DFT (r2SCAN) predicts that AgHf4S8 (R-3m) has a number of electrons in occupied 4d states per Ag atom of 9.9, a centroid of the occupied Ag 4d PDOS (EF = 0) of -4.29 eV, a number of electrons in occupied 5d states per Hf atom of 2.7, a number of electrons in occupied 3p states per S atom of 4.6 and a centroid of the occupied S 3p PDOS (EF = 0) of -4.21 eV.
r2SCAN+rVV10 gives monoclinic C10H15N3O2 (P2/c, no. 13) a mean Bader atomic volume of carbon of 9.1 Å^3, a mean Bader atomic volume of hydrogen of 5.9 Å^3, a mean Bader atomic volume of oxygen of 16.4 Å^3 and a mean Bader atomic volume of nitrogen of 11.5 Å^3.